According to DFT-r2SCAN, an In atom (bonded to 5 O; to 6 O without the defect; 3.99 Å from the defect) at an O vacancy (charge 0; the missing O was bonded to 1 In, 2 Ga and 1 Zn; nearest metals In at 1.6 Å, Ga at 1.7 Å, Ga at 2.3 Å, Zn at 2.8 Å and Ga at 3.4 Å) in amorphous indium gallium zinc oxide with an atomic ratio of In:Ga:Zn = 2:3:1 (remark: not checked against measurements; a learned potential made the glass; with the core hole its sign may differ) has an initial-state In 1s binding-energy shift (relative to its element's mean in the defect-free film) of 0.01 eV and an initial-state In 1s binding-energy shift (relative to the same atom without the defect) of -0.01 eV.
At the HSE06 on r2SCAN geometries level, a Ga atom (bonded to 4 O; 3.30 Å from the defect) at interstitial H (charge -1; as H on metal; nearest metals Ga at 1.7 Å, Ga at 1.8 Å, Ga at 2.6 Å, Zn at 2.7 Å and In at 3.1 Å) in amorphous In-Ga-Zn oxide (In:Ga:Zn = 1:4:1) (remark: such values missed their lab check; a learned potential made the glass; usually not the lowest form at this charge) shows a quadrupole coupling C_Q of ⁷¹Ga of -25.2 MHz.
According to r2SCAN+rVV10, a C atom (bonded to 3 H and C; one of 3 alike) of intact adsorbed tBuOH on uncovered (111) face of CoSi₂ with a terminal silicon–cobalt–silicon trilayer (at a coverage of 0.91/nm²) has a bond length C-H of 1.09 Å, a bond length C-C of 1.51 Å and a height above the adsorbate-free surface's top heavy atom of 3.3 Å.
At the PBEsol on HSE06 geometries level, Cl on O's site next to Zr on Al's site in α-Al2O3 (space group R-3c) (charge +1, spin 1/2, about C1 symmetry, nucleus: Zr with 5 O at 2.01 to 2.27 Å and 1 Cl at 2.39 Å, part of the defect and with the most spin) (remark: hardly checked against measurements for such a metal; much of the isotropic part may be the PAW potential's error; the isotropic part is numerically unsure by about 3 MHz; the orbital term is left out, and may be large; the isotropic part lacks core polarization) shows an isotropic ⁹¹Zr hyperfine coupling a of 90.4 MHz.
According to PBEsol on HSE06 geometries, Hf on Al's site next to Ti on Al's site in wurtzite AlN (space group P63mc) (charge -1, spin 3/2, about C1 symmetry, nucleus: Al with 4 N at 1.82 to 1.91 Å, 3.12 Å from the atom with the most spin) (remark: the ground state is unsure) has a quadrupole coupling eQVzz/h of ²⁷Al of -3.38 MHz and a net spin on the atom (in its Voronoi cell) of 0.021 electrons.
According to DFT-r2SCAN, Pd hopping between interstitial positions in V₂AlC (vanadium aluminum carbide) (space group P6₃/mmc) has a magnetic moment of Pd (at the transition state) of 0 μB, a relaxation volume (at the transition state) of 17.9 Å³, a shortest Pd-Al distance (at the transition state) of 2.20 Å and a shortest Pd-V distance (at the transition state) of 2.48 Å.
At the DFT-r2SCAN level, a complex of N substituting for O and N substituting for O in hexagonal lanthana (charge +3, at a 4-fold site of O, C2h symmetry, local vibrational mode: the only one, mainly a stretch of N-N) shows a share of the mode's kinetic energy (on one of the defect's two N) of 0.50, a share of the mode's kinetic energy (on the other of the defect's two N) of 0.50 and an angle of the motion from the c axis (for the other of the defect's two N) of 58 degrees.
According to r2SCAN ΔSCF on HSE06 geometries, an O atom (bonded to 1 H at 1.00 Å and 2 Al at 1.78 to 1.86 Å; bonded to the added H; 1.9 Å into the amorphous Al2O3 from the interface) at an O vacancy with added 2 H (charge +4; 0.4 Å into the amorphous Al2O3 from the interface) in a stack of amorphous Al₂O₃/amorphous InGa₃Zn₂O₈ heterostructure (remark: atoms' shifts narrowly missed their lab check; one small model of the interface; includes a wider rearrangement of the stack; an unsure alignment; the passivant doesn't stay bonded at the defect) has a core-level O 1s binding-energy shift (relative to the mean line inside the amorphous Al2O3 without the defect) of 2.33 eV.
At the r2SCAN molecular dynamics level, the recoil ejection of SiF2(OH) from the surface of α-cristobalite SiO₂(101) with 4.9 F per nm², after adding 3.7 HF per nm² (T = 0 K, supercell area 1.63 nm², one trajectory following a 13.49 eV outward normal recoil of the whole SiF₂(OH) species, with its Si atom 1.03 Å deeper than the topmost atom and 1 Si–O bond to the surface) shows a largest displacement in the slab (as the SiF2(OH) comes clear) of 1.77 Å.
According to PBEsol on rescaled r2SCAN geometries, the interstitial N-N pair in Mo (molybdenum) (space group Im3̄m) (periodic simulation cell of 108 sites) (remark: not checked against measurements; the interaction reaches far, so further shells and periodic images may matter) has a binding energy (of the most stable configuration found, positive if they attract) of 0.325 eV.
According to RPBE on r2SCAN+rVV10 geometries, an MFM capacitor at 0 V (ferroelectric: tetragonal P4mm PbTiO₃ (001), both electrodes: Ir (001)) (16 cation planes thick, ending in TiO₂ below and PbO above, fcc Ir strained to fit the film, abrupt single-domain model, polarized away from the top interface) (remark: the same calculation in HSE06 missed its lab check; carriers spilled into the film in r2SCAN+rVV10, so barriers and fields reflect a pinned band edge, not the interface) has an electron barrier (interface that the polarization points away from) of 0.61 eV, an electron barrier (interface that the polarization points toward) of -0.47 eV, a hole barrier (interface that the polarization points away from) of 1.11 eV and a hole barrier (interface that the polarization points toward) of 2.19 eV.
At the RPBE//rev-vdW-DF2 level, the elementary step CH₃CH(CH₃)NCCH₃* → CH₃CH(CH₃)NCCH₂* + H* on the Al/Cu-terminated η2-CuAl(001) surface, with cell axes ordered b < c < a shows an activation barrier from the adsorbed reactant of 1.28 eV.